Computed values

Task: estimate the r²SCAN+rVV10 result for Sr2EuI6 [C2/m].
Answer: magnetization M 0.78 Bohr magnetons per atom